First-principles data

At the harmonic transition-state theory on RPBE//rev-vdW-DF2 level, IrCl(CO)3* → Ir(CO)3* + Cl* on Ir(111) already carrying 21.3 × 10¹⁴ B adatoms/cm² (1.03 nm² cell) (remark: the surface itself rearranges; an adsorbed state may be short-lived; the layer rearranges into a higher form than its reference, and a lower one may exist; the search may have missed a lower arrangement of the layer; no saddle, as the path falls straight to the products; may be too fast, as any rise to the separated fragments isn't counted) shows a log10 of the forward rate coefficient in s⁻¹ at 200 °C of 13.0, a log10 of the forward rate coefficient in s⁻¹ at 300 °C of 13.1 and a log10 of the forward rate coefficient in s⁻¹ at 400 °C of 13.1. At the harmonic transition-state theory on RPBE//rev-vdW-DF2 level, MoF6* → MoF5* + F* on Mo(110) already carrying 10.7 × 10¹⁴ O adatoms/cm² (1.12 nm² cell) (remark: the layer rearranges into a higher form than its reference, and a lower one may exist; an adsorbed state may be short-lived; the layer has a lower arrangement that the search missed) shows a log10 of the forward rate coefficient in s⁻¹ at 200 °C of 8.6, a log10 of the forward rate coefficient in s⁻¹ at 300 °C of 9.3 and a log10 of the forward rate coefficient in s⁻¹ at 400 °C of 9.8. According to harmonic transition-state theory on RPBE//rev-vdW-DF2, the conversion of adsorbed Ru(acac)2(CO)2 into adsorbed Ru(CH3C(O)CHC(CH2)O)(acac)(CO)2 plus adsorbed H on Ru(10-15) covered beforehand with 5.9 Al per nm² (1.69 nm² cell, acac: acetylacetonate) (remark: may be too fast, as any rise to the separated fragments isn't counted) has a log10 of the forward rate coefficient in s⁻¹ at 200 °C of 6.3, a log10 of the forward rate coefficient in s⁻¹ at 300 °C of 7.4, a log10 of the forward rate coefficient in s⁻¹ at 400 °C of 8.1 and a log10 of the reactive sticking coefficient at 300 °C of -0.1. At the harmonic transition-state theory on optB88-vdW//rev-vdW-DF2 level, bond scission in CH3OH* to give CH3* and OH* on Rh(211) with a pre-existing CH2CHCH2 adlayer of density 2.8 nm⁻² (1.07 nm² cell) (remark: the same calculation in rev-vdW-DF2 missed its lab check on clean surfaces' barriers) shows a log10 of the forward rate coefficient in s⁻¹ at 200 °C of -4.2, a log10 of the forward rate coefficient in s⁻¹ at 300 °C of -1.2, a log10 of the forward rate coefficient in s⁻¹ at 400 °C of 1.0, a 300 °C reverse rate constant per site at unit coverages, log10(k/s⁻¹) of -4.6 and a log10 of the reactive sticking coefficient at 300 °C, neglecting site blocking by the layer of -12.0.